Calculated properties

An O atom (bonded to 1 In, 1 Ga and 2 Zn; 2.46 Å from the defect) at an O vacancy holding one H (charge +1; as H on metal; the missing O was bonded to 3 Ga and 1 Zn; nearest metals Ga at 1.8 Å, Ga at 2.2 Å, Ga at 2.3 Å, Zn at 2.3 Å and Ga at 2.9 Å) in amorphous oxide with a metal composition of In:Ga:Zn = 1:3:2 was studied in r²SCAN (remark: such values missed their lab check; a learned potential made the glass; the sign means little, as η is near 1), where its ¹⁷O quadrupole coupling C_Q (eQV_zz/h) equals -1.95 MHz and its electric field gradient asymmetry parameter equals 1.
Within HSE06 on r2SCAN geometries, an O atom (bonded to 3 In and 1 Zn; 3.05 Å from the defect) at interstitial H (charge +1; as a hydroxyl; nearest metals Zn at 2.5 Å, In at 2.6 Å, In at 2.7 Å, In at 2.9 Å and In at 3.2 Å) in amorphous In-Ga-Zn oxide (In:Ga:Zn = 2:1:1) (remark: such values missed their lab check; a learned potential made the glass) is found to have a ¹⁷O quadrupole coupling C_Q (eQV_zz/h) of -2.45 MHz.
Within LAK on r2SCAN geometries, an O atom (of a hydroxyl; neighbours Ga at 1.93 Å (which has 4 O), In at 2.13 Å (5 O); H at 1.000 Å; 1.0 Å from the defect) at interstitial H (charge -1; as a hydroxyl; nearest metals Ga at 2.4 Å, In at 2.5 Å, Zn at 2.7 Å, In at 2.9 Å and In at 3.0 Å) in amorphous InGaZnO4 of low density (4.75 g/cm³) (remark: such values missed their lab check; a learned potential made the glass; metals trap two of the electrons, and in HSE06 such forms are almost never as stable as charge +1) is found to have a ¹⁷O quadrupole coupling C_Q (eQV_zz/h) of -4.38 MHz and an electric field gradient asymmetry parameter of 0.54.
An O atom (bonded to 2 Ga and 1 Zn; 3.31 Å from the defect) at an O vacancy (charge +2; the missing O was bonded to 1 Ga and 3 Zn; nearest metals Zn at 2.0 Å, Zn at 2.5 Å, Zn at 2.7 Å, Ga at 2.8 Å and Ga at 3.1 Å) in amorphous oxide with a metal composition of In:Ga:Zn = 1:3:6 was studied in LAK on r2SCAN geometries (remark: such values missed their lab check; a learned potential made the glass; includes a lasting rearrangement of the glass; the sign means little, as η is near 1), where its ¹⁷O quadrupole coupling C_Q (eQV_zz/h) equals -5.46 MHz.
An O atom (bonded to 3 In and 1 Ga; 2.33 Å from the defect) at an O vacancy (charge +2; the missing O was bonded to 1 In and 3 Ga; nearest metals In at 2.0 Å, Ga at 2.3 Å, Ga at 2.5 Å, Ga at 2.6 Å and Ga at 2.9 Å) in amorphous indium-gallium oxide (1:1 In:Ga) was studied in r²SCAN (remark: such values missed their lab check; a learned potential made the glass), where its ¹⁷O quadrupole coupling C_Q (eQV_zz/h) equals 2.90 MHz and its electric field gradient asymmetry parameter equals 0.68.
Within r²SCAN, an O atom (bonded to 2 In, 1 Ga and 1 Zn; 3.04 Å from the defect) at interstitial H (charge +1; as a hydroxyl; nearest metals Ga at 2.4 Å, Zn at 2.7 Å, Zn at 2.8 Å, Zn at 2.9 Å and Ga at 3.0 Å) in amorphous oxide with a metal composition of In:Ga:Zn = 3:1:1 (remark: such values missed their lab check; a learned potential made the glass; the sign means little, as η is near 1) is found to have a ¹⁷O quadrupole coupling C_Q (eQV_zz/h) of 2.13 MHz and an electric field gradient asymmetry parameter of 0.91.
An O atom (neighbours In at 2.15 Å (which has 5 O), In at 2.17 Å (5 O), In at 2.25 Å (5 O), In at 2.37 Å (6 O); 3.68 Å from the defect) at an O vacancy holding one H (charge -1; as H on metal; the missing O was bonded to 3 In; nearest metals In at 2.1 Å, In at 2.4 Å, In at 2.5 Å, In at 3.2 Å and In at 3.6 Å) in amorphous-phase In$_{2}$O$_{3}$ was studied in r²SCAN (remark: such values missed their lab check; a learned potential made the glass; it may ionize in a larger cell; metals trap two of the electrons, and in HSE06 such forms are almost never as stable as charge +1; includes a lasting rearrangement of the glass), where its ¹⁷O quadrupole coupling C_Q (eQV_zz/h) equals 3.27 MHz and its electric field gradient asymmetry parameter equals 0.65.
Within HSE06 on r2SCAN geometries, an O atom (bonded to 1 In and 2 Ga; 2.03 Å from the defect) at an O vacancy (charge +2; the missing O was bonded to 1 In and 2 Ga; nearest metals Ga at 1.7 Å, Ga at 2.1 Å, In at 2.8 Å, Zn at 3.0 Å and Ga at 3.4 Å) in amorphous oxide with a metal composition of In:Ga:Zn = 1:4:1 (remark: such values missed their lab check; a learned potential made the glass) is found to have a ¹⁷O quadrupole coupling C_Q (eQV_zz/h) of 4.98 MHz.
Within r²SCAN, an O atom (bonded to 4 In; 3.79 Å from the defect) at interstitial H (charge -1; as a hydroxyl; nearest metals In at 2.6 Å, Zn at 2.6 Å, In at 2.7 Å, In at 2.8 Å and Zn at 2.9 Å) in amorphous In-Ga-Zn oxide (In:Ga:Zn = 10:1:1) (remark: such values missed their lab check; a learned potential made the glass; it may ionize in a larger cell; metals trap two of the electrons, and in HSE06 such forms are almost never as stable as charge +1) is found to have a ¹⁷O quadrupole coupling C_Q (eQV_zz/h) of 2.15 MHz and an electric field gradient asymmetry parameter of 0.59.
Within LAK on r2SCAN geometries, an O atom (bonded to 2 In and 1 Ga at 1.83 to 2.15 Å) in amorphous In-Ga-Zn oxide (In:Ga:Zn = 1:1:4) (defect-free, quenched sample 2) (remark: such values missed their lab check; a learned potential made the glass) is found to have a ¹⁷O quadrupole coupling C_Q (eQV_zz/h) of 3.81 MHz.
Within r²SCAN, an O atom (bonded to 2 In, 1 Ga and 1 Zn; 3.75 Å from the defect) at interstitial H (charge +1; as a hydroxyl; nearest metals Zn at 2.5 Å, In at 2.6 Å, Ga at 2.6 Å, In at 3.3 Å and Ga at 3.4 Å) in amorphous In-Ga-Zn oxide (In:Ga:Zn = 4:2:3) (remark: such values missed their lab check; a learned potential made the glass; includes a lasting rearrangement of the glass) is found to have a ¹⁷O quadrupole coupling C_Q (eQV_zz/h) of -2.09 MHz and an electric field gradient asymmetry parameter of 0.22.
An O atom (bonded to 2 In and 1 Zn; 2.93 Å from the defect) at an O vacancy holding one H (charge +1; as H on metal; the missing O was bonded to 1 Ga and 3 Zn; nearest metals Zn at 1.7 Å, Zn at 1.9 Å, Zn at 2.1 Å, Ga at 2.7 Å and In at 3.5 Å) in amorphous oxide with a metal composition of In:Ga:Zn = 1:2:1 was studied in r²SCAN (remark: such values missed their lab check; a learned potential made the glass), where its ¹⁷O quadrupole coupling C_Q (eQV_zz/h) equals 5.78 MHz and its electric field gradient asymmetry parameter equals 0.24.
Within r2SCAN with semicore states, an O atom (bonded to 4 In at 2.17 to 2.28 Å) in amorphous indium-zinc oxide (5:1 In:Zn) (defect-free, melt-quenched sample 1) (remark: such values missed their lab check; a learned potential made the glass) is found to have a ¹⁷O quadrupole coupling C_Q (eQV_zz/h) of 2.94 MHz.
Within LAK on r2SCAN geometries, an O atom (neighbours Zn at 2.02 Å (which has 4 O), Zn at 2.04 Å (4 O), Zn at 2.05 Å (4 O), In at 2.20 Å (5 O); 2.07 Å from the defect) at an O vacancy (charge +2; the missing O was bonded to 1 In and 3 Zn; nearest metals Zn at 1.9 Å, In at 2.6 Å, Zn at 2.7 Å, Zn at 2.7 Å and Zn at 3.1 Å) in amorphous In-Zn oxide (In:Zn = 1:3) (remark: such values missed their lab check; a learned potential made the glass) is found to have a ¹⁷O quadrupole coupling C_Q (eQV_zz/h) of -2.90 MHz and an electric field gradient asymmetry parameter of 0.41.
Within LAK on r2SCAN geometries, an O atom (of a hydroxyl; neighbours Zn at 2.14 Å (which has 5 O), In at 2.17 Å (6 O), In at 2.22 Å (6 O); H at 0.980 Å; 0.98 Å from the defect) at interstitial H (charge +1; as a hydroxyl; nearest metals In at 2.6 Å, In at 2.6 Å, Zn at 2.7 Å, Zn at 2.8 Å and Zn at 3.0 Å) in amorphous In-Zn oxide (In:Zn = 2:1) (remark: such values missed their lab check; a learned potential made the glass; includes a lasting rearrangement of the glass) is found to have a ¹⁷O quadrupole coupling C_Q (eQV_zz/h) of -5.67 MHz and an electric field gradient asymmetry parameter of 0.53.
An O atom (bonded to 2 In and 2 Zn; 3.86 Å from the defect) at an O vacancy holding one H (charge -1; as H on metal; the missing O was bonded to 1 In, 1 Ga and 1 Zn; nearest metals Ga at 1.6 Å, In at 2.2 Å, Zn at 2.9 Å, In at 3.3 Å and In at 3.5 Å) in amorphous oxide with a metal composition of In:Ga:Zn = 5:1:6 was studied in HSE06 on r2SCAN geometries (remark: such values missed their lab check; a learned potential made the glass; it may ionize in a larger cell; metals trap two of the electrons, and in HSE06 such forms are almost never as stable as charge +1), where its ¹⁷O quadrupole coupling C_Q (eQV_zz/h) equals 5.01 MHz.
Within LAK on r2SCAN geometries, an O atom (bonded to 2 In, 1 Ga and 1 Zn; 3.18 Å from the defect) at an O vacancy holding one H (charge -1; as H on metal; the missing O was bonded to 4 In; nearest metals In at 1.9 Å, In at 2.0 Å, In at 2.3 Å, In at 2.3 Å and Ga at 3.5 Å) in amorphous oxide with a metal composition of In:Ga:Zn = 3:1:2 (remark: such values missed their lab check; a learned potential made the glass; metals trap two of the electrons, and in HSE06 such forms are almost never as stable as charge +1) is found to have a ¹⁷O quadrupole coupling C_Q (eQV_zz/h) of -2.59 MHz.
Within LAK on r2SCAN geometries, an O atom (bonded to 1 Ga and 2 Zn; 1.73 Å from the defect) at interstitial H (charge +1; as a hydroxyl; nearest metals Ga at 2.4 Å, Ga at 2.6 Å, Zn at 2.6 Å, Zn at 2.6 Å and Zn at 2.6 Å) in amorphous gallium-zinc oxide (1:1 Ga:Zn) (remark: such values missed their lab check; a learned potential made the glass; includes a lasting rearrangement of the glass) is found to have a ¹⁷O quadrupole coupling C_Q (eQV_zz/h) of 3.67 MHz.
Within r2SCAN with semicore states, an O atom (bonded to 3 Ga at 1.83 to 1.95 Å) (the higher in coupling of 2 such) in amorphous Ga2O3 (defect-free, quenched sample 1) (remark: such values missed their lab check; a learned potential made the glass) is found to have a ¹⁷O quadrupole coupling C_Q (eQV_zz/h) of 4.42 MHz.
Within r²SCAN, an O atom (bonded to 2 In and 2 Zn; 3.13 Å from the defect) at interstitial H (charge -1; as H on metal; nearest metals Zn at 1.6 Å, In at 1.9 Å, Zn at 2.7 Å, Zn at 2.8 Å and Zn at 2.8 Å) in amorphous indium-zinc oxide (1:2 In:Zn) (remark: such values missed their lab check; a learned potential made the glass; the structure isn't a minimum in HSE06; usually not the lowest form at this charge) is found to have a ¹⁷O quadrupole coupling C_Q (eQV_zz/h) of -3.07 MHz and an electric field gradient asymmetry parameter of 0.64.
Within HSE06 on r2SCAN geometries, an O atom (bonded to 1 In and 2 Ga; 3.56 Å from the defect) at interstitial H (charge -1; as a hydroxyl; nearest metals Ga at 2.5 Å, Ga at 2.7 Å, In at 2.8 Å, In at 3.0 Å and Ga at 3.2 Å) in amorphous oxide with a metal composition of In:Ga:Zn = 2:3:1 (remark: such values missed their lab check; a learned potential made the glass; it may ionize in a larger cell; metals trap two of the electrons, and in HSE06 such forms are almost never as stable as charge +1) is found to have a ¹⁷O quadrupole coupling C_Q (eQV_zz/h) of 5.42 MHz.
An O atom (bonded to 2 Ga and 1 Zn; 2.95 Å from the defect) at an O vacancy (charge +2; the missing O was bonded to 2 In and 1 Zn; nearest metals In at 2.3 Å, In at 2.4 Å, Zn at 2.8 Å, In at 2.8 Å and In at 3.1 Å) in amorphous In-Ga-Zn oxide (In:Ga:Zn = 2:1:2) was studied in r²SCAN (remark: such values missed their lab check; a learned potential made the glass), where its ¹⁷O quadrupole coupling C_Q (eQV_zz/h) equals 3.26 MHz and its electric field gradient asymmetry parameter equals 0.49.
Within r²SCAN, an O atom (bonded to 3 In; 2.57 Å from the defect) at an O vacancy (charge 0; the missing O was bonded to 4 In; nearest metals In at 1.7 Å, In at 2.2 Å, In at 2.3 Å, In at 2.6 Å and Zn at 3.1 Å) in amorphous indium-zinc oxide (1:1 In:Zn) (remark: such values missed their lab check; a learned potential made the glass; includes a lasting rearrangement of the glass) is found to have a ¹⁷O quadrupole coupling C_Q (eQV_zz/h) of 4.93 MHz and an electric field gradient asymmetry parameter of 0.12.